Calculated properties

When a wurtzite-phase ZnO (0001) layer between two grounded C-terminated TaC (111) contacts (sharp-interface monodomain model, 8 cation planes, TaC (NaCl prototype, Fm-3m) strained to the film's in-plane cell) is calculated with r2SCAN+rVV10 (remark: not checked against measurements), the lower principal value of the electrode's lattice-mismatch strain when fitted to the film (positive if stretched) is 2.5 % and the maximum in-plane principal strain applied to the electrode to match the film (positive for tension) is 2.5 %.